PET-OMat-S (machine-learned potential) gives Mg4PdGa [I422] a bulk modulus B_0 of 56 GPa.

PBEsol gives lanthanum lutetium oxide (LaLuO3) [Pnma] (remark: without LO-TO splitting) an ω_max(Γ) of 624 cm⁻¹.